DFT results

Formula & Symmetry & Method & Mean plasma frequency [eV] \\
\hline
La$_{2}$Rh$_{2}$I & P6$_{3}$/mmc, #194 & r2SCAN+rVV10, from the Fermi surface & 2.08 \\
Sc$_{2}$ZrAs & I$\bar{4}$, #82 & r2SCAN, from the Fermi surface & 1.52 \\